Simulation summary

Q: What does r²SCAN give for TiCuAl2 in P4/mmm?
A: The mean density of states in a window of roughly ±0.2 eV centred on E_F is 0.477 states/eV per atom, the mean Fermi speed is 4.548 10⁵ m/s, the shear modulus (VRH average) is 77.89 GPa, the E_VRH is 194.7 GPa, the c11 is 213.7 GPa and the c12 is 79.04 GPa.

Q: What does SevenNet-l3i5 (machine-learned potential) give for Y2STeH2 in #164 (remark: without LO-TO splitting)?
A: The highest-frequency Γ mode without LO–TO splitting is 1281 cm^-1.

Q: What does r²SCAN give for NbIr2Cu3Al2 in #156?
A: The mean density of states in a window of roughly ±0.2 eV centred on E_F is 0.492 states/eV per atom.

Q: What does HSE06+D3(BJ) give for C7H5Br2NO2 in #2 (-1.5% [001] uniaxial strain)?
A: The calculated energy band gap is 3.8 eV.